{"formula": "VNb2TaC4", "sg": "Pmmm", "xc": "r2SCAN-L", "density of states within about 0.2 eV of the Fermi level [states/eV per atom]": 0.433}
{"formula": "W2Cu3Zn", "sg": "P4/mmm", "xc": "r2SCAN", "volume [Å³/atom]": 13.3}
{"formula": "MgZn3TeSe3", "sg": "Pm", "xc": "PBEsol", "remark": "doubtful", "mean electronic relative permittivity": 7.106, "long-wavelength refractive index (mean over directions)": 2.666}
{"formula": "ScCu3AuSn", "sg": "R3m", "xc": "PBEsol", "calculated band gap [eV]": 0.00}
{"formula": "ScZr2PdCu2Al3", "sg": "Amm2", "xc": "r2SCAN", "electron-phonon coupling constant λ": 0.373, "electrons' mean free path at 300 K [nm]": 4.237}
{"formula": "Zn8SnGe3O16", "sg": "Cm", "xc": "r2SCAN+D3(BJ)", "volume [Å³/atom]": 10.7}
{"formula": "AlB2-type chromium diboride", "case": "+2.25% biaxial strain parallel to (11-20), zero out-of-plane strain", "xc": "MACE-MPA-0 (machine-learned potential)", "lowest optical phonon at the zone centre (negative if imaginary) [cm⁻¹]": 334.2}
{"formula": "TaPd2Ga", "sg": "P4/mmm", "xc": "OFR2", "volume [Å³/atom]": 15.0}
{"formula": "MnPd2PtO6", "sg": "Cmmm", "case": "-0.75% (001) biaxial strain", "xc": "r2SCAN", "density of states within about 0.2 eV of the Fermi level [states/eV per atom]": 0.346, "spin polarisation near the Fermi level [%]": 5.29, "largest spin moment on one atom [μB]": 4.151, "energy relative to the unstrained cell [meV/atom]": 0.916, "mean in-plane stress, positive in tension [GPa]": -1.958}
{"formula": "YGaCO", "sg": "R-3m", "xc": "SG4", "hole mass (harmonic mean over directions) [m_e]": 0.292}
{"formula": "TiNbGe", "sg": "P4/nmm", "xc": "LDA (VWN)", "remark": "doubtful: it includes the strain energy of another functional's geometry", "energy relative to the P-62m structure [meV/atom]": 45.01}
{"formula": "AlB3P4", "sg": "Cm", "xc": "AM05", "volume [Å³/atom]": 13.7}